Calculated properties

free-standing (101) slab of polar orthorhombic (Pca21) HfO2 with 4 cation layers, polar axis c, 1×2 cell, with 1 × (O²⁻ added on the positive face and O²⁻ taken off on the negative face) per 73 Å² cell by one-shot HSE06 on r2SCAN+rVV10 orbitals and geometries (remark: not checked against measurements; it may have no barrier to the lower form; only metastable) → specific surface energy (mean of both faces) 1.73 J/m^2, ΔE vs. bulk monoclinic (P21/c) 1051.4 meV per cation, surface charge-pair formation energy E_f with respect to the clean film (per pair, negative when favoured) -0.615 eV, ionization energy shift with respect to the bare film (referenced to the bulk band edge, average of both faces) 0.54 eV